DFT results

Na2TlAcBr6 (space group R3) by r2SCAN+rVV10 -> electron effective mass m* 1.80 mₑ
Sr2TmBiO6 (space group R-3) by DFT-r2SCAN -> electron effective mass m* 0.55 mₑ
RaSrO2 (space group R-3m) by DFT-r2SCAN -> electron effective mass m* 0.52 mₑ
Sr3Sc2(SeO3)6 (space group R-3c) by DFT-r2SCAN -> electron effective mass m* 6.20 mₑ
C18H12F4I2N2 (space group P-1) by r2SCAN+rVV10 -> electron effective mass m* 2.20 mₑ
Zn6VO4(PO4)3 (space group P1) by DFT-r2SCAN -> electron effective mass m* 11.00 mₑ
Na2SrPuO4 (space group P2/m) by DFT-r2SCAN -> electron effective mass m* 4.00 mₑ
Mn2CrNpO8 (space group Cmm2) by r2SCAN+U -> electron effective mass m* 24.00 mₑ